Calculations on dissolved Al in Ni3Si (Pm-3m) (rich limits set by the pure elements or spontaneous vacancies, ignoring other compounds) with r2SCAN meta-GGA (remark: this method missed its lab check; this route is in doubt) yield a Q (V_Ni mechanism, equilibrium, Ni-rich, from the most stable site) of 3.78 eV and an activation energy for Ni-vacancy-mediated diffusion at equilibrium under Si-rich conditions, referenced to the most stable site of 2.00 eV.